Calculated properties

* N3Y4 (I4/mmm): r2SCAN+SOC E_form -1.63 eV/atom
* GeTiV (P-62m): DFT-PBEsol (remark: without LO-TO splitting) top zone-centre optical mode 365 cm⁻¹
* cubic FeO3Sr, (110) biaxial strain, ε = +1.5%: DFT-PBEsol lowest ω_opt(Γ) (< 0 if imaginary) 146.1 cm⁻¹
* AlGa2N4Sc (Cmmm): DFT-PBEsol (remark: doubtful) hole effective mass (harmonic mean over directions) 0.426 mₑ
* AlIn2N3 (P-3m1), P = 6 GPa: PET-OMat-S (machine-learned potential) cell volume per atom 11.1 Å3/atom
* CsGeIO6 (P312): WC E_form -1.03 eV/atom
* AuTa (P4/nmm): MS2 DOS near E_F (about ±0.2 eV) 0.754 states/eV per atom, mean carrier speed at the Fermi energy 5.232 10⁵ m/s
* NP5Rb2 (Fmmm): DFT-r2SCAN (remark: doubtful: two programs disagree under PBEsol) mixing energy relative to RbN3 and RbP3 in the I4/mcm structure 11.15 meV per atom
* Cl6In2LaNa (R3): DFT-r2SCAN mass per unit volume 3.159 g/cm3, avg. NN distance r_NN 2.844 Å, lattice constant a 7.681 Å, length of lattice vector c 18.65 Å, average distance from the La site to its 6 nearest neighbors 2.791 Å
* Mo3S5Te3Ti (P3m1): r2SCAN+D3(BJ) (remark: without LO-TO splitting) top zone-centre optical mode 441 cm⁻¹
* As2CuGa3Se2 (P-4m2): PET-OMat-S (machine-learned potential) cell volume per atom 23.2 Å3/atom
* Cu4Si (I4/m), +0.75% uniaxial strain along [001]: WC DOS near E_F (about ±0.2 eV) 0.263 states/eV per atom
* AgIn2AsS2 (I-4m2): DFT-HSE06 calculated min. direct gap 0.816 eV
* LaPdSb (F-43m): DFT-r2SCAN (remark: without LO-TO splitting) top zone-centre optical mode 143 cm⁻¹
* SnPtS2Se2 (Imm2): DFT-HSE06 (remark: doubtful: it includes the strain energy of another functional's geometry) E_form -0.45 eV/atom
* beta-Sn (I41/amd), +0.5% uniaxial strain along [001]: DFT-HSE06 DOS near E_F (about ±0.2 eV) 0.414 states/eV per atom, mean carrier speed at the Fermi energy 14.33 10⁵ m/s, E_strained − E_unstrained 0.142 meV per atom, σ_uniaxial (tensile > 0) 0.417 GPa
* CoSi2WZr (I-4m2), (110) biaxial strain, ε = -3%: DFT-PBEsol total magnetic moment per atom 0.17 μ_B/atom
* zinc-blende AlP (F-43m), -1% biaxial strain in the (110) plane: WC cell volume per atom 20.2 Å3/atom
* ordered SrSi1.5Ge0.5 (Pmm2): PET-OMat-S (machine-learned potential) (remark: without LO-TO splitting) top zone-centre optical mode 395 cm⁻¹
* Al3Rh2 (P-3m1): optB88-vdW calculated E_g 0.00 eV
* AuLaZn3 (I4mm): PET-OMAD-S (machine-learned potential) elastic constant C11 77.68 GPa, elastic constant C12 78.22 GPa, elastic constant C13 75.33 GPa, elastic constant C33 104.6 GPa, elastic constant C44 31.34 GPa
* AlGaSeS (Pm): BLYP+D3(BJ) (remark: doubtful) average electron effective mass 0.44 mₑ
* CV2 (R-3m): DFT-HSE06 (remark: doubtful: the cell is unstable against strain in DFT) elastic constant C11 321.2 GPa, elastic constant C12 158.3 GPa, elastic constant C13 168.2 GPa, elastic constant C33 362.2 GPa, elastic constant C44 -310.4 GPa
* In2N4ScY (P2/m): mBJ (remark: doubtful) hole effective mass (harmonic mean over directions) 0.508 mₑ
* Al3CuNiPt (P3m1), uniaxial [1-100] strain of -2.4%: DFT-PBEsol DOS near E_F (about ±0.2 eV) 0.257 states/eV per atom, intraband plasma frequency ω_p (isotropic average) 6.080 eV, mean ρ_0 × λ over crystal directions 11.53 10⁻¹⁶ Ω m², σ_uniaxial (tensile > 0) -4.168 GPa
* Bi2P2TiZr3 (P3m1): DFT (LDA) DOS near E_F (about ±0.2 eV) 0.318 states/eV per atom
* Pb2MgSnSe4 (P2/m), +2.25% uniaxial strain along [010]: DFT-r2SCAN (remark: without LO-TO splitting) top zone-centre optical mode 176 cm⁻¹
* ScSiZr2 (I-4m2), at the lattice parameters of ScZr2Al: DFT-PBEsol lowest ω_opt(Γ) (< 0 if imaginary) 121.9 cm⁻¹
* SrMgTi2SnO8 (Cm): MACE-MPA-0 (machine-learned potential) E_form -2.79 eV/atom
* I5In4Rb (I4/m), (001) biaxial strain, ε = +1.5%: DFT-PBEsol lowest ω_opt(Γ) (< 0 if imaginary) 22.20 cm⁻¹
* BiBrCa3Cl2 (P4/mmm): DFT-PBEsol average electron effective mass 0.37 mₑ
* MnAu5 (P-62m), at 3 GPa: DFT-r2SCAN cell volume per atom 16.9 Å3/atom